Calculated properties

half-Heusler titanium cobalt antimonide (F4̄3m, No. 216) / the RPA on a second structure type (on r2SCAN's orbitals) / relative energy of the ZrBeSi-type phase in the random-phase approximation: 359 meV/atom / magnitude of the RPA energy difference from the ZrBeSi-type phase: 359 meV/atom
CoScTe (F4̄3m, No. 216) / the RPA on a second structure type (on r2SCAN's orbitals) / relative energy of the ZrBeSi-type phase in the random-phase approximation: 277 meV/atom
half-Heusler ZrPdGe / the RPA on a second structure type (on r2SCAN's orbitals) / relative energy of the ZrBeSi-type phase in the random-phase approximation: 30 meV/atom / magnitude of the RPA energy difference from the ZrBeSi-type phase: 30 meV/atom
half-Heusler yttrium platinum antimonide / the RPA on a second structure type (on r2SCAN's orbitals) / relative energy of the ZrBeSi-type phase in the random-phase approximation: 147 meV/atom / magnitude of the RPA energy difference from the ZrBeSi-type phase: 147 meV/atom